Relaxed structures from a DFT study of an adatom of Ni on free-standing monolayer GeS (puckered)

They can include metastable forms and reference structures, such as a clean host or a free molecule. Learned potentials proposed many of the starting structures, and made any amorphous part.

A slab (Ge50NiS50), relaxed in HSE06:
101
Lattice="17.7165 0 0 0 23.2662 0 0 0 19" pbc="T T F"
Ge 0.048 18.363 7.608
S 15.855 21.42 7.64
Ge 14.17 18.515 7.797
Ge 14.151 23.195 7.807
Ge 0.013 13.837 7.871
Ge 14.173 13.837 7.88
Ge 3.573 13.874 7.912
Ge 7.104 13.895 7.938
Ge 10.646 13.874 7.926
Ge 3.559 18.571 7.913
Ge 7.093 18.559 7.894
Ge 10.635 18.567 7.89
Ge 10.568 23.223 7.916
Ge 0.022 9.223 8.023
Ge 3.564 9.223 8.032
Ge 7.117 9.22 8.023
Ge 10.631 9.216 8.015
Ge 14.189 9.214 8.018
S 15.919 16.869 8.049
Ge 7.04 23.226 8.002
Ge 3.508 0.055 8.059
Ge 7.08 4.565 8.13
Ge 10.659 4.566 8.109
Ge 14.223 4.588 8.126
S 1.834 16.845 8.076
S 12.359 21.612 8.109
S 1.732 21.664 8.116
Ge 0.036 4.617 8.211
Ge 3.531 4.559 8.155
S 12.4 12.249 8.244
S 15.95 12.243 8.221
S 1.799 12.263 8.236
S 5.33 16.945 8.182
S 8.876 16.954 8.197
S 12.408 16.952 8.202
S 8.815 21.597 8.207
S 12.406 7.623 8.348
S 5.345 12.277 8.267
S 8.873 12.289 8.267
S 5.25 21.65 8.273
S 8.871 2.968 8.405
S 12.449 2.967 8.398
S 1.79 7.628 8.39
S 5.343 7.628 8.36
S 8.874 7.605 8.368
S 15.969 7.624 8.375
Ge 17.538 23.1 8.359
S 5.307 2.964 8.475
S 15.999 3.019 8.54
S 1.759 2.98 8.578
Ge 16.069 20.764 9.844
S 17.713 19.152 9.869
S 0.001 14.615 10.14
S 14.245 19.366 10.104
S 10.641 0.536 10.245
S 14.287 0.478 10.172
S 3.555 14.641 10.19
S 10.651 14.638 10.21
S 14.189 14.611 10.158
S 7.101 14.658 10.216
S 3.477 19.25 10.192
S 7.075 19.256 10.185
S 10.664 19.302 10.172
S 7.107 0.569 10.331
S 0.016 10.003 10.295
S 3.566 10.002 10.305
S 7.11 9.993 10.301
S 10.639 9.987 10.294
S 14.184 9.986 10.293
S 3.505 0.595 10.412
S 7.106 5.314 10.408
S 10.655 5.302 10.392
S 3.578 5.388 10.419
S 14.174 5.382 10.4
Ge 1.771 16.243 10.4
Ge 15.956 16.228 10.382
Ge 1.522 20.979 10.366
Ge 12.407 20.968 10.413
S 0.017 5.375 10.486
Ge 15.952 11.609 10.542
Ge 12.431 16.22 10.493
Ge 5.317 16.274 10.483
Ge 8.877 16.259 10.497
Ge 5.24 20.816 10.539
Ge 8.837 20.868 10.499
Ge 12.487 2.044 10.615
Ge 1.791 11.618 10.553
Ge 5.343 11.61 10.573
Ge 8.877 11.605 10.574
Ge 12.41 11.596 10.557
Ge 5.333 2.143 10.74
Ge 8.894 2.161 10.663
Ge 8.886 6.913 10.674
Ge 1.808 6.996 10.709
Ge 5.365 6.971 10.67
Ge 12.388 6.963 10.659
Ge 15.94 6.993 10.694
Ni 17.093 22.637 10.663
Ge 15.715 2.426 10.852
Ge 2.037 2.486 10.917
S 0.019 1.285 11.392

A slab (Ge50NiS50, charge -1, net moment 1 μB), relaxed in r2SCAN+rVV10:
101
Lattice="17.6653 0 0 0 23.0312 0 0 0 19" pbc="T T F"
Ge 0.031 18.345 7.59
S 15.792 21.244 7.629
Ge 10.614 13.73 7.697
Ge 14.139 13.737 7.687
Ge -0.001 13.764 7.703
Ge 3.54 13.803 7.733
Ge 7.085 13.767 7.715
Ge 7.085 18.315 7.664
Ge 10.598 18.339 7.673
Ge 14.095 18.382 7.691
Ge 14.104 22.987 7.742
Ge 14.143 9.147 7.838
Ge 7.074 9.167 7.831
Ge 10.593 9.158 7.824
Ge 3.583 18.395 7.808
Ge 10.545 22.996 7.813
Ge 3.517 0.01 7.906
Ge 0.011 9.161 7.852
Ge 3.531 9.166 7.853
S 1.781 16.739 7.934
S 5.351 16.681 7.914
S 15.881 16.771 7.911
S 1.779 21.396 7.943
Ge 6.99 22.96 7.89
Ge 3.494 4.531 8.021
Ge 10.603 4.546 7.968
Ge 7.039 4.551 7.984
Ge 14.168 4.553 7.995
S 8.849 12.126 8.016
S 12.383 12.122 8.022
S 15.905 12.137 8.027
S 1.776 12.177 8.049
S 5.296 12.177 8.046
S 8.862 16.71 7.952
S 12.357 16.724 7.955
S 12.322 21.397 8.027
Ge 0.011 4.576 8.082
S 8.792 21.373 8.063
S 1.769 7.565 8.224
S 5.306 7.572 8.178
S 8.831 7.558 8.183
S 12.361 7.558 8.165
S 15.917 7.558 8.209
S 5.233 21.375 8.181
Ge 17.557 22.861 8.195
S 5.277 2.958 8.338
S 8.819 2.956 8.268
S 12.385 2.96 8.279
S 15.93 2.987 8.443
S 1.73 2.957 8.471
S 17.64 19.053 9.862
Ge 15.989 20.68 9.891
S 10.621 14.438 9.983
S 3.534 14.539 10.011
S 7.089 14.457 9.989
S 14.143 14.48 9.964
S 17.65 14.493 9.97
S 7.095 18.965 9.969
S 10.6 19.017 9.972
S 14.104 19.046 9.997
S 14.207 0.517 10.115
S 10.579 0.552 10.143
S 0.008 9.936 10.121
S 3.54 9.939 10.121
S 7.07 9.933 10.104
S 10.605 9.913 10.1
S 14.138 9.906 10.11
S 3.579 18.813 10.087
S 7.066 0.561 10.214
S 10.601 5.294 10.247
Ge 1.751 16.146 10.243
Ge 15.897 16.117 10.221
Ge 5.32 16.166 10.241
Ge 1.34 21.068 10.248
S 3.47 0.604 10.272
S 7.068 5.308 10.262
S 3.557 5.377 10.281
S 14.111 5.373 10.261
Ge 8.844 11.545 10.337
Ge 12.372 11.525 10.344
Ge 15.895 11.542 10.349
Ge 8.85 16.05 10.264
Ge 12.369 16.075 10.255
Ge 8.807 20.576 10.33
Ge 12.35 20.633 10.312
S 0.002 5.349 10.355
Ge 1.774 11.561 10.363
Ge 5.311 11.559 10.359
Ge 5.208 20.434 10.433
Ge 12.405 2.069 10.515
Ge 8.832 2.162 10.536
Ge 8.84 6.91 10.502
Ge 5.334 6.965 10.5
Ge 12.332 6.956 10.487
Ge 15.882 6.973 10.537
Ni 17.201 22.56 10.493
Ge 5.295 2.133 10.606
Ge 1.786 6.976 10.552
Ge 2.033 2.507 10.816
Ge 15.624 2.466 10.771
S 17.653 1.421 11.41

A slab (Ge50NiS50, charge -2), relaxed in r2SCAN+rVV10:
101
Lattice="17.6653 0 0 0 23.0312 0 0 0 19" pbc="T T F"
Ge 7.069 13.735 7.514
Ge 10.598 13.735 7.514
Ge 7.082 18.283 7.484
Ge 10.585 18.284 7.484
Ge 0 13.813 7.586
Ge 3.515 13.815 7.574
Ge 14.151 13.814 7.574
Ge 0 18.505 7.622
Ge 0 9.171 7.745
Ge 3.515 9.165 7.724
Ge 7.058 9.184 7.694
Ge 10.607 9.184 7.694
Ge 14.15 9.165 7.724
S 5.345 16.652 7.718
S 12.322 16.654 7.72
Ge 3.587 18.402 7.677
Ge 14.079 18.405 7.68
S 1.842 21.348 7.742
S 15.826 21.352 7.746
Ge 3.561 22.997 7.747
S 8.833 12.085 7.806
S 8.834 16.662 7.752
S 1.746 16.825 7.828
S 15.919 16.826 7.83
Ge 7.033 22.944 7.769
Ge 10.633 22.945 7.77
Ge 14.106 23 7.75
Ge 7.056 4.567 7.887
Ge 10.608 4.567 7.888
S 1.761 12.187 7.901
S 5.259 12.167 7.86
S 12.407 12.166 7.861
S 15.904 12.187 7.901
S 8.833 21.364 7.94
Ge -0.001 4.549 8.04
Ge 3.48 4.54 7.953
Ge 14.184 4.539 7.953
S 5.285 21.348 8.035
S 12.382 21.35 8.038
S 1.753 7.572 8.117
S 5.294 7.577 8.057
S 8.833 7.596 8.059
S 12.371 7.577 8.057
S 15.912 7.572 8.117
Ge 0.004 22.9 8.086
S 5.289 2.99 8.235
S 8.832 2.972 8.186
S 12.375 2.989 8.236
S 1.738 2.969 8.448
S 15.927 2.968 8.449
S 7.07 14.405 9.779
S 10.596 14.406 9.779
S 0 14.517 9.845
S 3.526 14.555 9.842
S 14.14 14.555 9.843
S 7.108 18.926 9.791
S 10.559 18.927 9.791
S 0.001 19.166 9.893
S 0 9.973 10
S 3.53 9.957 9.978
S 7.055 9.966 9.951
S 10.61 9.966 9.952
S 14.136 9.957 9.979
Ge 5.327 16.161 10.045
Ge 12.339 16.161 10.046
S 3.652 18.75 9.961
S 14.016 18.753 9.965
S 7.084 0.543 10.09
S 10.579 0.544 10.091
S 3.521 0.57 10.122
S 14.143 0.573 10.125
Ge 8.833 11.598 10.136
Ge 8.833 15.993 10.065
Ge 1.754 16.178 10.115
Ge 15.912 16.178 10.116
Ge 1.488 21.064 10.094
Ge 16.184 21.069 10.097
S 3.556 5.408 10.202
S 7.073 5.352 10.157
S 10.591 5.352 10.158
S 14.109 5.409 10.201
Ge 1.772 11.593 10.213
Ge 5.294 11.59 10.181
Ge 12.371 11.59 10.182
Ge 15.893 11.593 10.213
Ge 8.833 20.506 10.182
S 0 5.39 10.288
Ge 5.253 20.401 10.287
Ge 12.413 20.402 10.289
Ge 8.831 2.141 10.445
Ge 5.333 7.001 10.383
Ge 8.832 6.967 10.383
Ge 12.332 7.001 10.383
Ni 0.007 22.802 10.365
Ge 5.304 2.101 10.483
Ge 12.358 2.103 10.485
Ge 1.784 7.01 10.45
Ge 15.881 7.01 10.45
Ge 2.078 2.457 10.781
Ge 15.585 2.46 10.782
S -0.002 1.571 11.516

A slab (Ge50NiS50), relaxed in r2SCAN+rVV10:
101
Lattice="17.6653 0 0 0 23.0312 0 0 0 19" pbc="T T F"
Ge 14.12 22.872 7.95
Ge 0.01 0.01 8.04
Ge 3.529 4.539 8.139
Ge 7.089 4.537 8.127
Ge 10.633 4.522 8.135
Ge 17.649 4.534 8.149
Ge 7.068 9.148 8.098
Ge 10.608 9.148 8.11
Ge -0.001 9.156 8.104
Ge 3.549 9.157 8.093
Ge 14.13 9.154 8.111
Ge -0.001 13.755 8.085
Ge 3.529 13.767 8.09
Ge 7.065 13.773 8.099
Ge 10.593 13.766 8.096
Ge 14.128 13.76 8.093
Ge 3.522 18.378 8.082
Ge 7.059 18.374 8.1
Ge 10.585 18.384 8.118
Ge 14.125 18.358 8.097
Ge 17.651 18.369 8.058
Ge 3.554 22.99 8.087
Ge 7.078 22.975 8.103
Ge 10.622 22.961 8.11
Ge 14.143 4.538 8.178
S 15.941 21.345 8.169
S 12.356 21.294 8.339
S 1.769 21.398 8.345
S 5.307 2.94 8.428
S 8.855 2.925 8.436
S 5.305 7.538 8.411
S 8.837 7.545 8.408
S 12.373 7.543 8.434
S 1.778 7.558 8.4
S 15.897 7.551 8.424
S 1.767 12.152 8.392
S 5.299 12.166 8.396
S 8.827 12.159 8.399
S 12.361 12.159 8.402
S 15.896 12.153 8.396
S 1.756 16.767 8.384
S 5.287 16.769 8.395
S 8.825 16.767 8.412
S 12.352 16.759 8.385
S 15.893 16.754 8.365
S 5.306 21.369 8.387
S 8.838 21.366 8.407
S 1.758 2.934 8.464
S 12.398 2.915 8.481
S 15.892 2.941 8.546
Ni 15.43 22.632 9.887
S 3.552 0.618 10.404
S 7.072 0.617 10.41
S 10.633 0.6 10.423
S 17.64 0.562 10.416
S 7.078 5.241 10.423
S 0.021 5.302 10.431
S 3.537 5.251 10.432
S 10.6 5.262 10.428
S 0.003 9.858 10.404
S 3.539 9.86 10.394
S 7.065 9.858 10.397
S 10.597 9.86 10.408
S 14.132 9.864 10.409
S 3.522 14.467 10.391
S 7.055 14.467 10.402
S 10.591 14.46 10.398
S 14.132 14.465 10.394
S 17.662 14.459 10.385
S 14.101 19.006 10.417
S 3.504 19.09 10.376
S 7.053 19.065 10.399
S 10.597 19.073 10.425
S 17.635 19.103 10.354
S 14.141 5.26 10.474
Ge 1.74 20.723 10.649
Ge 12.382 20.702 10.646
Ge 1.763 2.182 10.744
Ge 5.314 2.232 10.723
Ge 8.856 2.198 10.729
Ge 5.311 6.85 10.717
Ge 1.791 6.893 10.71
Ge 8.834 6.863 10.713
Ge 12.361 6.867 10.744
Ge 15.909 6.888 10.735
Ge 1.772 11.465 10.696
Ge 5.303 11.469 10.697
Ge 8.829 11.466 10.701
Ge 12.362 11.469 10.706
Ge 15.901 11.468 10.701
Ge 1.758 16.073 10.686
Ge 5.288 16.077 10.696
Ge 8.825 16.072 10.709
Ge 12.356 16.066 10.69
Ge 15.901 16.069 10.672
Ge 5.287 20.677 10.69
Ge 8.824 20.672 10.712
Ge 12.29 2.331 10.81
Ge 15.806 20.555 10.815
Ge 16.024 2.403 10.901
S 14.186 0.892 11.05

A slab (Ge50NiS50), relaxed in HSE06:
101
Lattice="17.7165 0 0 0 23.2662 0 0 0 19" pbc="T T F"
Ge 14.133 23.116 7.905
Ge 0 13.878 8.022
Ge 3.541 13.89 8.026
Ge 7.086 13.9 8.034
Ge 10.626 13.891 8.031
Ge 14.171 13.882 8.029
Ge 14.169 18.523 8.024
Ge 17.708 18.537 8.009
Ge 3.536 18.56 8.028
Ge 7.082 18.559 8.044
Ge 0.012 0.022 8.077
Ge 3.538 4.57 8.136
Ge 7.109 4.569 8.121
Ge 10.665 4.552 8.127
Ge -0.001 9.23 8.069
Ge 3.558 9.232 8.057
Ge 7.088 9.226 8.058
Ge 10.64 9.224 8.07
Ge 14.173 9.228 8.074
Ge 10.617 18.569 8.061
Ge 3.566 23.229 8.081
Ge 7.095 23.209 8.084
Ge 10.638 23.204 8.079
Ge 14.188 4.577 8.185
Ge 17.702 4.571 8.153
S 15.979 21.586 8.22
S 1.774 12.278 8.337
S 5.316 12.293 8.339
S 8.855 12.289 8.342
S 12.397 12.284 8.344
S 15.944 12.277 8.34
S 1.766 16.942 8.321
S 8.852 16.95 8.346
S 12.388 16.937 8.321
S 15.944 16.923 8.306
S 5.305 16.952 8.332
S 12.373 21.528 8.271
S 1.775 21.64 8.334
S 5.323 2.974 8.433
S 8.88 2.962 8.44
S 1.784 7.636 8.379
S 5.321 7.619 8.386
S 8.862 7.627 8.38
S 12.41 7.622 8.41
S 15.944 7.627 8.404
S 5.32 21.601 8.359
S 8.859 21.6 8.372
S 1.762 2.967 8.475
S 12.437 2.955 8.5
S 15.942 2.984 8.561
Ni 15.337 22.917 9.872
S 3.551 9.976 10.344
S 7.087 9.975 10.343
S -0.001 14.61 10.313
S 3.537 14.62 10.317
S 7.079 14.625 10.326
S 10.624 14.618 10.323
S 14.172 14.614 10.319
S 14.143 19.205 10.334
S 3.521 19.279 10.32
S 7.077 19.259 10.34
S 17.702 19.272 10.304
S 3.565 0.623 10.396
S 7.091 0.617 10.391
S 10.665 0.603 10.394
S 17.697 0.587 10.431
S 3.55 5.322 10.414
S 7.098 5.313 10.404
S 10.629 5.336 10.406
S 0.022 5.374 10.423
S 0.005 9.974 10.355
S 10.628 9.976 10.354
S 14.173 9.979 10.358
S 10.634 19.27 10.36
S 14.18 5.335 10.467
Ge 1.779 11.582 10.638
Ge 5.32 11.585 10.638
Ge 8.855 11.583 10.641
Ge 12.398 11.585 10.646
Ge 15.948 11.584 10.643
Ge 1.765 16.223 10.617
Ge 5.306 16.23 10.625
Ge 8.853 16.229 10.635
Ge 12.396 16.219 10.619
Ge 15.947 16.214 10.607
Ge 1.755 20.901 10.618
Ge 5.308 20.868 10.647
Ge 12.424 20.912 10.569
Ge 1.774 2.193 10.748
Ge 5.334 2.234 10.718
Ge 8.885 2.192 10.721
Ge 5.329 6.923 10.689
Ge 8.858 6.937 10.683
Ge 12.392 6.943 10.718
Ge 1.8 6.966 10.686
Ge 15.956 6.964 10.715
Ge 15.867 20.756 10.673
Ge 8.854 20.864 10.663
Ge 12.292 2.369 10.826
Ge 16.084 2.437 10.914
S 14.213 0.974 11.095

A slab (Ge50NiS50, charge +2), relaxed in HSE06:
101
Lattice="17.7165 0 0 0 23.2662 0 0 0 19" pbc="T T F"
Ge 0 4.682 7.928
S 1.842 3.049 8.049
S 15.875 3.049 8.049
Ge 3.68 4.742 7.998
Ge 14.037 4.742 7.998
Ge 7.153 4.706 8.07
Ge 10.564 4.707 8.071
Ge 3.55 23.201 8.201
Ge 7.088 23.203 8.209
Ge 10.628 23.203 8.209
Ge 14.167 23.2 8.2
Ge 0 0.009 8.293
S 5.376 3.084 8.333
S 12.341 3.084 8.333
Ge 0 9.244 8.312
Ge 3.524 9.265 8.284
Ge 7.067 9.318 8.27
Ge 10.649 9.318 8.27
Ge 14.192 9.265 8.284
S 8.859 3.058 8.407
Ge 0 13.867 8.391
Ge 3.535 13.865 8.385
Ge 7.085 13.854 8.375
Ge 10.632 13.854 8.375
Ge 14.181 13.865 8.385
Ge 0 18.514 8.398
Ge 3.532 18.514 8.386
Ge 7.078 18.534 8.379
Ge 10.638 18.534 8.379
Ge 14.185 18.515 8.386
S 5.298 7.647 8.507
S 12.418 7.647 8.507
S 8.858 7.714 8.487
S 1.762 7.594 8.558
S 15.954 7.594 8.558
S 8.858 21.62 8.614
S 1.767 12.25 8.687
S 5.306 12.248 8.682
S 8.858 12.234 8.678
S 12.41 12.248 8.681
S 15.95 12.25 8.687
S 1.764 16.925 8.738
S 5.308 16.936 8.731
S 12.409 16.936 8.731
S 15.953 16.925 8.738
S 8.858 16.953 8.732
S 12.436 21.65 8.658
S 1.744 21.72 8.711
S 5.281 21.65 8.658
S 15.973 21.719 8.711
Ge 1.968 2.522 10.265
Ge 15.748 2.521 10.265
S 0 5.193 10.326
S 3.539 5.183 10.363
S 14.177 5.184 10.364
S 7.109 5.351 10.405
S 10.608 5.352 10.405
S 7.085 0.802 10.463
S 10.632 0.802 10.463
S 3.566 0.972 10.488
S 14.15 0.97 10.488
S 0 9.867 10.618
S 3.533 9.87 10.604
S 7.074 9.877 10.606
S 10.643 9.878 10.606
S 14.184 9.87 10.603
S 0 1 10.661
Ge 8.859 2.4 10.74
Ge 5.458 2.542 10.682
Ge 12.259 2.542 10.682
S 0 14.561 10.701
S 3.543 14.565 10.693
S 7.088 14.567 10.678
S 10.628 14.567 10.678
S 14.174 14.565 10.692
S 0 19.315 10.7
S 3.53 19.315 10.681
S 7.079 19.341 10.669
S 10.638 19.341 10.669
S 14.186 19.315 10.681
Ge 1.836 6.819 10.802
Ge 15.881 6.819 10.802
Ge 5.317 6.885 10.77
Ge 12.399 6.886 10.77
Ge 8.858 6.988 10.772
Ge 8.858 20.95 10.943
Ge 1.769 11.485 10.967
Ge 5.302 11.488 10.964
Ge 8.858 11.483 10.963
Ge 12.414 11.488 10.964
Ge 15.948 11.485 10.966
Ge 1.771 16.16 11.037
Ge 5.316 16.165 11.025
Ge 8.858 16.17 11.022
Ge 12.401 16.165 11.025
Ge 15.946 16.16 11.037
Ge 1.772 20.891 11.032
Ge 5.303 20.916 10.982
Ge 12.414 20.916 10.982
Ge 15.945 20.891 11.031
Ni 0 3.169 11.072

A slab (Ge50NiS50, charge +1, net moment 1 μB), relaxed in HSE06:
101
Lattice="17.7165 0 0 0 23.2662 0 0 0 19" pbc="T T F"
Ge 3.543 18.475 7.84
Ge 17.705 18.469 7.83
Ge 3.544 23.188 7.825
Ge 17.713 23.177 7.808
Ge 7.112 4.586 7.924
Ge 10.637 4.585 7.935
Ge 14.164 4.572 7.932
Ge 3.614 4.691 7.857
Ge 17.649 4.681 7.858
Ge 3.559 9.236 7.884
Ge 7.112 9.23 7.911
Ge 10.634 9.21 7.92
Ge 14.15 9.23 7.91
Ge 17.703 9.236 7.883
Ge 3.549 13.847 7.881
Ge 17.708 13.846 7.879
Ge 7.094 13.869 7.906
Ge 10.627 13.883 7.917
Ge 14.161 13.868 7.903
Ge 7.077 18.559 7.921
Ge 10.624 18.579 7.938
Ge 14.17 18.553 7.912
Ge 10.628 23.242 7.947
Ge 14.164 23.249 7.928
Ge 7.093 23.257 7.936
S 1.775 3.118 8.027
S 1.771 21.537 8.042
S 5.314 2.992 8.236
S 8.868 2.97 8.247
S 15.96 2.974 8.25
S 1.773 7.625 8.175
S 5.333 7.628 8.206
S 8.865 7.603 8.235
S 12.402 7.601 8.236
S 15.929 7.628 8.205
S 1.771 12.248 8.192
S 5.326 12.256 8.208
S 8.865 12.273 8.233
S 12.391 12.274 8.232
S 15.931 12.256 8.206
S 1.768 16.889 8.173
S 5.319 16.927 8.221
S 15.929 16.919 8.211
S 12.396 16.972 8.247
S 5.306 21.631 8.212
S 8.846 21.639 8.249
S 12.407 21.635 8.244
S 15.948 21.622 8.199
S 12.402 2.965 8.25
S 8.85 16.975 8.252
S 0.106 0.755 10.111
S 3.463 0.794 10.127
S 0 19.246 10.146
S 7.07 0.692 10.244
S 14.195 0.675 10.24
S 0.005 5.328 10.168
S 3.543 5.327 10.169
S 7.085 5.297 10.219
S 10.634 5.29 10.234
S 14.184 5.292 10.224
S -0.001 9.932 10.184
S 3.544 9.932 10.185
S 7.093 9.939 10.21
S 10.631 9.936 10.216
S 14.168 9.94 10.208
S 3.539 14.572 10.182
S 7.084 14.6 10.207
S 10.626 14.623 10.215
S 14.169 14.6 10.204
S 17.714 14.572 10.18
S 3.522 19.257 10.157
S 7.051 19.311 10.222
S 10.625 19.312 10.236
S 14.196 19.305 10.213
S 10.632 0.665 10.255
Ge 1.764 2.536 10.32
Ge 1.755 20.744 10.273
Ge 15.922 2.313 10.543
Ge 5.356 2.352 10.535
Ge 1.773 6.949 10.474
Ge 5.326 6.93 10.502
Ge 8.865 6.906 10.534
Ge 12.404 6.903 10.535
Ge 15.94 6.93 10.502
Ge 1.771 11.538 10.494
Ge 5.315 11.54 10.508
Ge 8.863 11.545 10.53
Ge 12.397 11.546 10.53
Ge 15.944 11.541 10.506
Ge 1.767 16.165 10.485
Ge 5.303 16.176 10.52
Ge 8.848 16.213 10.542
Ge 12.404 16.213 10.538
Ge 15.949 16.177 10.512
Ge 5.288 20.9 10.502
Ge 8.846 20.913 10.545
Ge 12.407 20.909 10.54
Ge 15.958 20.896 10.493
Ge 8.873 2.289 10.551
Ge 12.397 2.282 10.553
Ni 1.812 22.878 11.192

A slab (Ge50NiS50), relaxed in HSE06:
101
Lattice="17.7165 0 0 0 23.2662 0 0 0 19" pbc="T T F"
S 15.819 21.412 7.646
Ge 0.039 18.354 7.652
Ge 14.15 18.509 7.843
Ge 14.121 23.192 7.828
Ge 14.157 13.833 7.939
Ge 17.712 13.842 7.935
Ge 7.078 18.551 7.946
Ge 10.617 18.566 7.942
Ge 3.558 13.888 7.983
Ge 7.09 13.903 8.006
Ge 10.631 13.872 7.987
Ge 3.549 18.581 7.994
Ge 10.53 23.236 7.961
Ge 0.008 9.231 8.088
Ge 3.548 9.234 8.1
Ge 7.1 9.23 8.09
Ge 10.615 9.226 8.081
Ge 14.172 9.223 8.083
S 1.819 16.842 8.133
S 15.902 16.869 8.105
S 12.323 21.622 8.142
Ge 7.002 23.234 8.071
Ge 3.488 0.083 8.152
Ge 3.521 4.58 8.212
Ge 7.064 4.585 8.189
Ge 10.642 4.581 8.168
Ge 14.197 4.61 8.179
S 5.319 16.937 8.235
S 1.684 21.717 8.23
Ge 0.022 4.639 8.262
S 12.385 12.245 8.306
S 15.935 12.242 8.283
S 1.784 12.273 8.304
S 5.328 12.289 8.336
S 8.858 12.291 8.331
S 8.866 16.949 8.253
S 12.392 16.953 8.264
S 8.781 21.609 8.264
S 12.432 2.979 8.448
S 5.326 7.637 8.427
S 8.857 7.614 8.432
S 12.39 7.632 8.413
S 15.954 7.631 8.436
S 5.211 21.664 8.362
Ge 17.477 23.132 8.415
S 5.294 2.981 8.533
S 8.853 2.985 8.458
S 1.775 7.635 8.456
S 1.745 2.997 8.617
S 15.978 3.041 8.572
Ge 16.045 20.757 9.838
S 17.68 19.156 9.91
S 14.22 19.392 10.147
S 14.28 0.475 10.197
S 14.173 14.609 10.216
S 17.698 14.62 10.202
S 7.061 19.25 10.235
S 10.645 19.314 10.221
S 10.62 0.549 10.291
S 10.638 14.636 10.271
S 3.537 14.658 10.26
S 7.089 14.664 10.281
S 3.456 19.227 10.264
S 7.09 0.594 10.398
S 0.001 10.009 10.36
S 3.549 10.012 10.372
S 7.094 10.001 10.368
S 10.624 9.992 10.361
S 14.17 9.989 10.359
Ge 15.937 16.229 10.44
Ge 12.375 20.99 10.449
S 3.493 0.637 10.499
S 7.09 5.325 10.471
S 10.64 5.31 10.454
S 0 5.378 10.544
S 3.562 5.392 10.482
S 14.158 5.386 10.458
Ge 1.75 16.258 10.459
Ge 5.305 16.293 10.541
Ge 1.405 21.043 10.47
Ge 1.774 11.628 10.619
Ge 5.327 11.621 10.641
Ge 8.862 11.613 10.639
Ge 12.396 11.6 10.621
Ge 15.936 11.615 10.605
Ge 12.417 16.217 10.554
Ge 8.866 16.263 10.556
Ge 5.199 20.781 10.62
Ge 8.807 20.869 10.553
Ge 12.475 2.043 10.658
Ge 8.88 2.181 10.717
Ge 8.872 6.923 10.738
Ge 5.348 6.978 10.737
Ge 12.373 6.97 10.723
Ni 17.027 22.609 10.667
Ge 5.33 2.181 10.806
Ge 1.79 6.999 10.774
Ge 15.924 6.997 10.753
Ge 15.702 2.421 10.874
Ge 1.998 2.505 10.959
S 0 1.23 11.354

A slab (Ge50NiS50, net moment 2 μB), relaxed in HSE06:
101
Lattice="17.7165 0 0 0 23.2662 0 0 0 19" pbc="T T F"
Ge 0 4.596 7.602
Ge 3.541 4.616 7.746
Ge 14.175 4.617 7.746
Ge 0 23.123 7.666
Ge 7.078 4.588 7.779
Ge 10.637 4.589 7.779
Ge 0 9.301 7.823
Ge 3.56 9.289 7.813
Ge 7.089 9.263 7.821
Ge 10.627 9.263 7.821
Ge 14.156 9.289 7.813
Ge 0 13.918 7.835
Ge 3.55 13.918 7.84
Ge 7.093 13.921 7.846
Ge 10.623 13.921 7.846
Ge 14.167 13.918 7.84
Ge 0 18.544 7.811
Ge 3.55 18.557 7.823
Ge 7.089 18.567 7.837
Ge 10.628 18.567 7.837
Ge 14.166 18.556 7.823
Ge 3.538 23.215 7.826
Ge 7.085 23.213 7.799
Ge 10.632 23.214 7.8
Ge 14.179 23.216 7.826
S 1.738 3.013 7.955
S 15.978 3.012 7.954
S 5.291 2.991 8.078
S 8.858 2.986 8.082
S 12.425 2.991 8.078
S 8.858 7.648 8.108
S 1.776 7.69 8.105
S 5.313 7.659 8.11
S 12.403 7.659 8.11
S 15.94 7.69 8.105
S 1.774 12.311 8.138
S 5.321 12.311 8.143
S 8.858 12.308 8.147
S 12.395 12.311 8.143
S 15.943 12.31 8.138
S 1.778 16.946 8.129
S 15.939 16.945 8.129
S 5.322 16.954 8.145
S 8.858 16.957 8.146
S 12.395 16.954 8.145
S 1.788 21.567 8.071
S 5.315 21.606 8.107
S 8.859 21.612 8.118
S 12.402 21.606 8.108
S 15.929 21.567 8.072
S 0 0.644 9.941
S -0.001 5.423 9.994
S 3.515 0.664 10.123
S 7.073 0.686 10.087
S 10.644 0.686 10.087
S 14.202 0.666 10.124
S 3.525 5.297 10.057
S 7.083 5.303 10.075
S 10.633 5.303 10.075
S 14.191 5.297 10.057
S 0 9.984 10.124
S 3.547 9.981 10.115
S 7.087 9.966 10.12
S 10.629 9.966 10.12
S 14.169 9.981 10.115
S 0 14.633 10.128
S 3.545 14.632 10.134
S 7.089 14.635 10.141
S 10.628 14.635 10.141
S 14.171 14.632 10.134
S 0 19.274 10.097
S 3.543 19.292 10.112
S 7.085 19.302 10.123
S 10.632 19.302 10.123
S 14.174 19.292 10.112
Ge 1.675 2.301 10.259
Ge 16.042 2.301 10.257
Ge 5.284 2.283 10.384
Ge 8.858 2.285 10.383
Ge 12.432 2.285 10.383
Ge 5.305 6.898 10.391
Ge 8.858 6.908 10.392
Ge 12.411 6.898 10.39
Ge 1.835 6.98 10.391
Ge 15.881 6.98 10.391
Ge 1.778 11.591 10.429
Ge 5.323 11.581 10.431
Ge 8.858 11.572 10.434
Ge 12.393 11.581 10.431
Ge 15.939 11.591 10.429
Ge 1.773 16.243 10.426
Ge 5.316 16.242 10.439
Ge 8.858 16.246 10.441
Ge 12.4 16.242 10.439
Ge 15.944 16.242 10.426
Ge 1.764 20.894 10.381
Ge 5.306 20.913 10.407
Ge 8.859 20.908 10.416
Ge 12.411 20.913 10.408
Ge 15.953 20.894 10.382
Ni -0.001 3.657 11.398
